[r²SCAN] Be5CuZr3 (P-62m), (0001) surface plane: surface energy σ = 2.15 J m⁻²
[r²SCAN] Al2Nd3NaO8 (Amm2): incompressibility = 170 GPa
[r²SCAN] PbSi3C4 (P-43m): D_calc = 5.90 g/cm^3, E_compound − E_competing phases = 520 meV per atom, crystal binding energy relative to isolated atoms = 5.61 eV per atom
[PBEsol] Ti8C2N5 (Immm): incompressibility = 261 GPa
[PBE0] Mg2SrBa5Si4O16 (P2/c): D_calc = 5.01 g/cm^3
[r2SCAN+rVV10] Ca2SrF6 (P-6): incompressibility = 97 GPa
[HSE06] Y13BaK12SbS25 (R3): theoretical band gap = 1.97 eV
[r²SCAN] Ni12Si (Im-3), (310) surface plane: surface energy σ = 2.10 J m⁻²
[r2SCAN+rVV10] Tc3Mo3Rb2Sb3Se3 (Pm), NM calculation: V/N = 25.4 A^3/atom
[r2SCAN+rVV10] Np2Te3 (Pnma): shear modulus = 31 GPa, Young's modulus = 77 GPa
[r²SCAN] AlN (Pbca): D_calc = 3.14 g/cm^3, E_compound − E_competing phases = 42 meV per atom, crystal binding energy relative to isolated atoms = 5.78 eV per atom [observed: AlN (P63mc): density = 3.255 g/cm³, cohesive energy = 5.76 eV per atom (heats of formation)]
[r²SCAN] Na2As7Te12 (C2/m): E_form = -0.10 eV per atom
[r²SCAN] V2TeO7 (P212121), (011) surface: surface energy σ = 0.34 J m⁻²
[r2SCAN+rVV10] AlAg3Sb2S6 (R-3): E_form = -0.40 eV per atom
[r2SCAN+rVV10] TaLi3Se4 (I-43m): V/N = 19.6 A^3/atom
[r²SCAN] Ca3Ba2Si2N6 (P-1), (101) surface plane: surface energy σ = 0.91 J m⁻²